{"formula": "FeSi4", "sg": "Fmmm", "xc": "v2-sregTM", "density of states within about 0.4 eV of the Fermi level [states/eV per atom]": 0.348}
{"formula": "MgHg2O3", "sg": "P-3m1", "case": "on the lattice of MgCd2O3", "xc": "DFT (r2SCAN)", "theoretical band gap [eV]": 0.00}